Computed values

With r²SCAN+rVV10, we obtain for the band of the O-H stretch of weakly hydrogen-bonded OH bonded to three In (the lower in wavenumber of 2 such; one mode per cell) at the reacting site after the step O-H* + HfCl4 → O-HfCl3* + HCl on hydroxylated cubic bixbyite In2O3(111) at a bridging OH coverage of 3.4 per nm² (1.8 nm² cell) (remark: not checked against measurements; the product may have lower forms) an IR intensity per cell from the dynamic dipole normal to the surface of 140 km/mol. Calculations on the band of the Si-H stretch of SiH bonded to two Ge and Si (one mode per cell) at the reacting site after the step SiH4(g) → SiH3* + H* (at the two atoms of one dimer (bare Si and bare Si)) on clean Si0.5Ge0.5(001)-2×1 (2.5 nm² cell) with DFT (PBEsol) (remark: not checked against measurements; the product may have lower forms; rough, from few k-points) yield an integrated IR absorption intensity per cell, summed over both in-plane polarisations of 14 km/mol. Calculations on the band of the Ge-Si stretch of SiH3 bonded to Ge (one mode per cell) at the reacting site before the step SiH3* → SiH* + H2(g) (at two bonded surface atoms (Ge-SiH3 and Ge-H)) on Ge(110) with adsorbed H covering the rest of the surface (1.4 nm² cell) with r²SCAN+rVV10 (remark: not checked against measurements; this method's intensities are noisy on Si and Ge, and weak ones by twofold or more) yield an IR intensity per cell from the dynamic dipole normal to the surface of 0.0 km/mol. Calculations on the band of the Hf-Cl stretch of Cl bonded to Hf (one mode per cell) at the reacting site after the step O-HfCl3* + H2O → O-HfCl2(OH)* + HCl (earlier: HfCl4 binds at O-H and loses Cl as HCl) on SiO2(101) (α-cristobalite, 4.9 single silanols/nm²) (1.6 nm² cell) with DFT (PBEsol) (remark: not checked against measurements; the product may have lower forms; less sure, as it couples to atoms that were held; rough, from few k-points) yield an integrated IR absorption intensity per cell, summed over both in-plane polarisations of 15 km/mol. With DFT (PBEsol), we obtain for the band of the symmetric C-H stretch of CH3 bonded to Si (one mode per cell) at the reacting site after the step SiH3CH3(g) → SiH2CH3* + H* (at neighbouring atoms of two dimers in one row (bare Ge and bare Ge)) on pristine Si(001)(2×1) (2.4 nm² cell) (remark: not checked against measurements; the product may have lower forms) an IR intensity per cell from the dynamic dipole normal to the surface of 0.0 km/mol. Calculations on the band of the rock of NH2 bonded to Si (the higher in wavenumber of 2 such; 4 modes per cell) at the reacting site after the step N-H* + MoCl5 → N-MoCl4* + HCl on β-Si3N4(0001) with NH2 and NH coverages of 6.0 and 6.0 nm⁻² (1.5 nm² cell) with rev-vdW-DF2 (remark: not checked against measurements; the product may have lower forms) yield an IR intensity per cell from the dynamic dipole normal to the surface of 20 km/mol. Calculations on the band of the Si-H stretch of SiH bonded to two Cl and Si (one mode per cell) at the reacting site after the step SiH2Cl2(g) → SiHCl2* + H* (at the two atoms of one dimer (bare Si and bare Si)) on clean Si0.75Ge0.25(001)-2×1 (2.4 nm² cell) with rev-vdW-DF2 (remark: not checked against measurements; the product may have lower forms) yield an IR intensity per cell from the dynamic dipole normal to the surface of 0.4 km/mol. Calculations on the band of the O-H stretch of hydrogen-bonded OH bonded to two Hf (the lower in wavenumber of 2 such; one mode per cell) at the reacting site after the step O-H* + MoO2Cl2 → O-MoO2Cl* + HCl on (-111) facet of monoclinic HfO2 hydroxylated to 2.3 terminal and 2.3 bridging OH sites per nm² (1.3 nm² cell) with DFT (PBEsol) (remark: not checked against measurements; the product may have lower forms) yield an IR intensity per cell from the dynamic dipole normal to the surface of 24 km/mol. With r²SCAN+rVV10, we obtain for the band of the O-H stretch of hydrogen-bonded OH2 bonded to Al (the highest in wavenumber of 6 such; one mode per cell) on AlN(0001) covered by 3/4 ML OH + 1/4 ML H2O at Al atop sites (1.0 nm² cell) (remark: not checked against measurements; the slab has an unscreened polarization field; noisy force constants) an IR intensity per cell from the dynamic dipole normal to the surface of 4.6 km/mol. Calculations on the band of the O-H stretch of OH bonded to two Zr (5 modes per cell) at the reacting site before the step O-H* + HfCl4 → O-HfCl3* + HCl on (-111) facet of monoclinic ZrO2 hydroxylated to 4.5 bridging OH sites per nm² (1.3 nm² cell) with DFT (PBEsol) (remark: not checked against measurements; rough, from few k-points) yield an integrated IR absorption intensity per cell, summed over both in-plane polarisations of 120 km/mol. Calculations on the band of the rock of NH2 bonded to Ga (mixed with the wag of NH2 bonded to Ga; the 2nd highest in wavenumber of 3 such; 4 modes per cell) on GaN(0001) covered by 3/4 ML NH2 + 1/4 ML NH3 at Ga atop sites (1.0 nm² cell) with r²SCAN+rVV10 (remark: not checked against measurements; the slab has an unscreened polarization field) yield an IR intensity per cell from the dynamic dipole normal to the surface of 13 km/mol. With DFT (PBEsol), we obtain for the band of the symmetric C-H stretch of CH3 bonded to C (3 modes per cell) at the reacting site after the step AsH2C(CH3)3(g) → AsHC(CH3)3* + H* (at two bonded surface atoms (bare Al and bare As)) on clean AlAs(110) (1.4 nm² cell) (remark: not checked against measurements; the product may have lower forms) an IR intensity per cell from the dynamic dipole normal to the surface of 40 km/mol. With DFT (PBEsol), we obtain for the band of the bend of OH bonded to two Al and Hf (the lower in wavenumber of 2 such; 2 modes per cell) at the reacting site before the step O-HfCl3* + H2O → O-HfCl2(OH)* + HCl (earlier: HfCl4 binds at O-H and loses Cl as HCl) on hydroxylated alpha-Al2O3 (0001) carrying 15.3 × 10¹⁴ bridging OH/cm² (1.4 nm² cell) (remark: not checked against measurements; less sure, as it couples to atoms that were held; rough, from few k-points) an integrated IR absorption intensity per cell, summed over both in-plane polarisations of 880 km/mol. With rev-vdW-DF2, we obtain for the band of the bend of OH bonded to Ga and In (the highest in wavenumber of 3 such; one mode per cell) on amorphous InGaZnO4 surface carrying 6.9 × 10¹⁴ OH/cm² (1.2 nm² cell) (remark: not checked against measurements; one small patch, and a learned potential made the glass) an IR intensity per cell from the dynamic dipole normal to the surface of 4.6 km/mol.